HSE06 predicts that La₂SeS₃ (space group Pc) has an average nearest-neighbor distance for selenium atoms of 2.274 Å and an average nearest-neighbor distance for sulfur atoms of 2.693 Å.